Calculated properties

RhPdZnAl(110) slab (P4mm), 6.4-Å-thick slab by HSE12s -> density of electronic states g(E) within roughly 0.2 eV on either side of the Fermi level 0.301 states/eV per atom
VNbO4 (Pmma), neutral H_i defect, 24-atom host supercell, chemical potentials taken from the elemental phases by DFT-HSE06 (remark: doubtful: it includes the strain energy of another functional's geometry) -> E_f 1.3 eV
B3N2P (I-4m2) by DFT-r2SCAN -> unit-cell parameter a 2.784 Å, cell parameter along the c axis 11.87 Å, volumetric mass density 3.301 g/cc, mean NN distance 1.675 Å, shortest interatomic contact 1.635 Å
Ta3V2C5 (C2/m), P_C defect (next to 3 Ta and 3 V), sublattice concentration 1/15 by DFT-r2SCAN -> unit-cell parameter a 10.35 Å, length of lattice vector b 3.124 Å, cell parameter along the c axis 7.590 Å, mean dopant–neighbour distance over the 6 closest atoms 2.391 Å, volumetric strain based on volume per atom 2.841 %
IrRh4Al5(110) slab (P4/mmm), 8.4-Å-thick slab by DFT-r2SCAN -> specific surface energy 2.1 J m-2
Nb6PtGe (Pm-3), neutral Nb-on-Pt antisite, 32-atom cell by DFT-PBEsol -> density of electronic states g(E) within roughly 0.4 eV on either side of the Fermi level 1.046 states/eV per atom
tin (Sn) (Pa-3), (110) surface, 6.4-Å-thick slab by DFT-HSE06 (remark: doubtful) -> density of electronic states g(E) within roughly 0.2 eV on either side of the Fermi level 0.398 states/eV per atom
Ir4Cu3O12 (Im-3), Rh_Ir defect, sublattice concentration 1/8 by DFT-PBEsol -> density of electronic states g(E) within roughly 0.4 eV on either side of the Fermi level 0.742 states/eV per atom, max. atomic spin moment ms 0.108 μB